Relaxed structures from a DFT study of Au on Si's site next to Ge on Si's site in Si (Fd-3m)

They can include metastable forms, forms that only their symmetry keeps from distorting, and reference structures, such as a clean host or a free molecule. Many lattices were held, and may come from another functional. Learned potentials proposed many of the starting structures, and made any amorphous part.

A supercell with the defect (1 Au, 1 Ge and 214 Si atoms, net moment 1 μB), relaxed in HSE06:
216
Lattice="16.3327 0 0 0 0 16.3327 0 -16.3327 0" pbc="T T T"
Si 0.765 -15.668 0.679
Si 11.575 -15.674 0.689
Si 6.131 -15.649 0.68
Si 14.304 -12.956 0.668
Si 3.418 -12.921 0.675
Si 8.852 -12.931 0.682
Si 0.679 -10.21 0.676
Si 6.124 -10.204 0.682
Si 11.578 -10.217 0.679
Si 3.392 -7.476 0.681
Si 8.839 -7.501 0.685
Si 14.289 -7.481 0.682
Si 6.126 -4.766 0.682
Si 11.54 -4.786 0.691
Si 0.651 -4.734 0.69
Si 3.423 -2.033 0.693
Si 8.846 -2.045 0.684
Si 14.175 -2.069 0.806
Si 4.767 -14.291 2.039
Si 10.213 -14.296 2.037
Si 15.657 -14.342 2.014
Si 2.039 -11.576 2.033
Si 7.487 -11.567 2.039
Si 12.939 -11.588 2.032
Si 10.21 -8.857 2.041
Si 4.756 -8.844 2.038
Si 15.652 -8.847 2.037
Si 2.028 -6.108 2.036
Si 7.481 -6.134 2.044
Si 12.924 -6.128 2.048
Si 4.773 -3.407 2.048
Si 7.487 -0.68 2.042
Si 10.194 -3.411 2.054
Si 15.61 -3.413 2.08
Si 2.064 -0.693 2.068
Si 12.852 -0.707 2.123
Si 8.849 -15.654 3.403
Si 14.282 -15.671 3.401
Si 3.42 -15.649 3.418
Si 0.68 -12.952 3.385
Si 6.127 -12.927 3.4
Si 11.572 -12.936 3.398
Si 3.398 -10.21 3.397
Si 8.847 -10.211 3.403
Si 14.292 -10.216 3.393
Si 0.675 -7.48 3.398
Si 6.118 -7.49 3.404
Si 11.567 -7.495 3.404
Si 3.397 -4.761 3.402
Si 8.836 -4.773 3.408
Si 14.28 -4.788 3.434
Si 0.668 -2.048 3.405
Si 6.129 -2.042 3.405
Si 11.512 -2.056 3.461
Si 2.043 -14.292 4.764
Si 7.488 -14.289 4.758
Si 12.933 -14.294 4.761
Si 4.764 -11.566 4.757
Si 10.21 -11.573 4.76
Si 15.653 -11.58 4.751
Si 12.931 -8.858 4.761
Si 2.039 -8.843 4.755
Si 7.484 -8.849 4.764
Si 4.758 -6.126 4.763
Si 10.206 -6.131 4.765
Si 15.646 -6.143 4.781
Si 2.036 -3.403 4.764
Si 7.481 -3.407 4.77
Si 12.917 -3.413 4.778
Si 4.774 -0.685 4.772
Si 10.174 -0.682 4.797
Si 15.649 -0.684 4.769
Si 0.679 -15.652 6.123
Si 11.568 -15.654 6.124
Si 6.131 -15.648 6.124
Si 3.404 -12.923 6.12
Si 8.848 -12.93 6.122
Si 14.29 -12.93 6.121
Si 0.68 -10.206 6.113
Si 6.124 -10.208 6.124
Si 11.567 -10.211 6.124
Si 3.399 -7.487 6.123
Si 8.844 -7.488 6.127
Si 14.286 -7.501 6.132
Si 0.677 -4.769 6.125
Si 6.119 -4.767 6.126
Si 11.563 -4.774 6.135
Si 3.401 -2.043 6.124
Si 8.828 -2.047 6.143
Si 14.287 -2.046 6.126
Si 4.769 -14.284 7.476
Si 10.211 -14.289 7.483
Si 15.654 -14.286 7.481
Si 2.045 -11.556 7.474
Si 7.488 -11.568 7.483
Si 12.933 -11.566 7.485
Si 15.652 -8.851 7.488
Si 4.764 -8.844 7.484
Si 10.208 -8.848 7.487
Si 2.04 -6.126 7.486
Si 7.484 -6.125 7.488
Si 12.926 -6.136 7.49
Si 4.76 -3.403 7.488
Si 10.2 -3.409 7.489
Si 15.65 -3.406 7.484
Si 2.044 -0.677 7.482
Si 7.482 -0.679 7.489
Si 12.928 -0.681 7.484
Si 3.411 -15.646 8.832
Si 8.847 -15.649 8.841
Si 14.291 -15.649 8.839
Si 0.683 -12.913 8.829
Si 6.127 -12.926 8.844
Si 11.571 -12.927 8.844
Si 3.403 -10.2 8.846
Si 8.847 -10.208 8.847
Si 14.29 -10.203 8.849
Si 6.124 -7.484 8.847
Si 3.399 -4.765 8.848
Si 14.289 -4.768 8.843
Si 0.68 -2.04 8.838
Si 6.133 -2.043 8.84
Si 11.563 -2.043 8.84
Si 0.68 -7.483 8.851
Si 11.567 -7.49 8.855
Si 8.844 -4.767 8.854
Si 2.055 -14.266 10.177
Si 7.494 -14.285 10.204
Si 12.933 -14.291 10.204
Si 4.767 -11.561 10.204
Si 10.213 -11.566 10.208
Si 15.658 -11.559 10.199
Si 2.041 -8.842 10.212
Si 7.488 -8.844 10.208
Si 12.933 -8.844 10.216
Si 4.762 -6.122 10.21
Si 10.208 -6.126 10.213
Si 15.649 -6.117 10.214
Si 2.04 -3.394 10.206
Si 7.485 -3.403 10.212
Si 12.921 -3.409 10.195
Si 4.79 -0.668 10.181
Si 10.2 -0.685 10.199
Si 15.656 -0.676 10.196
Si 0.696 -15.624 11.522
Si 3.447 -2.038 11.524
Si 14.277 -2.036 11.542
Si 6.137 -15.646 11.562
Si 11.555 -15.648 11.552
Si 3.409 -12.921 11.563
Si 8.853 -12.924 11.569
Si 14.296 -12.919 11.551
Si 0.681 -10.205 11.571
Si 6.126 -10.2 11.568
Si 11.574 -10.21 11.575
Si 3.397 -7.474 11.574
Si 8.848 -7.487 11.573
Si 14.29 -7.477 11.58
Si 6.123 -4.763 11.573
Si 11.569 -4.761 11.573
Si 0.676 -4.742 11.579
Si 8.848 -2.043 11.571
Si 2.139 -0.605 12.83
Si 4.791 -14.268 12.918
Si 10.211 -14.294 12.931
Si 15.667 -14.284 12.897
Si 2.042 -11.57 12.929
Si 7.497 -11.557 12.927
Si 12.939 -11.578 12.932
Si 4.759 -8.84 12.93
Si 10.216 -8.844 12.933
Si 15.653 -8.844 12.933
Si 2.032 -6.109 12.939
Si 7.485 -6.125 12.932
Si 12.934 -6.109 12.944
Si 4.765 -3.392 12.931
Si 10.208 -3.403 12.936
Si 15.617 -3.372 12.931
Si 7.49 -0.677 12.928
Si 12.906 -0.695 12.904
Si 14.306 -15.673 14.193
Ge 0.76 -1.934 14.193
Si 8.849 -15.653 14.293
Si 3.444 -15.625 14.278
Si 11.593 -12.958 14.292
Si 0.685 -12.938 14.286
Si 6.141 -12.915 14.289
Si 3.4 -10.204 14.29
Si 8.86 -10.208 14.292
Si 14.295 -10.21 14.293
Si 0.675 -7.478 14.296
Si 6.12 -7.481 14.292
Si 11.573 -7.482 14.296
Si 8.847 -4.768 14.294
Si 3.386 -4.737 14.296
Si 14.281 -4.735 14.319
Si 6.132 -2.04 14.291
Si 11.569 -2.047 14.303
Si 12.97 -14.351 15.647
Si 2.067 -14.289 15.641
Si 4.773 -11.559 15.646
Si 15.657 -11.579 15.647
Si 4.774 -0.676 15.648
Si 7.49 -14.287 15.651
Si 10.224 -11.583 15.651
Si 7.483 -8.852 15.651
Si 2.038 -8.843 15.652
Si 12.934 -8.848 15.652
Si 4.753 -6.113 15.654
Si 10.192 -6.142 15.657
Si 15.648 -6.113 15.656
Si 2.029 -3.363 15.684
Si 7.487 -3.405 15.654
Si 12.899 -3.408 15.695
Si 10.205 -0.683 15.655
Au 15.549 -0.717 15.753
